Calculated properties

Formula  System  Functional  Remark  d(F–Sn_ads) [angstrom]
F-covered Si(100)-p(2×1) with all dimers doubly occupied (one F per dimer Si)  surface F atom (bonded to Sn of the adsorbate; 0.4 Å above the adsorbate-free surface's top heavy atom) beside reacted Sn(NMe2)4 (split into C6H18FN3Sn (with F from the slab, with no bond to the surface) and C2H6N (on Si)), coverage 0.85 per nm²  r²SCAN+rVV10  other products may be lower  2.00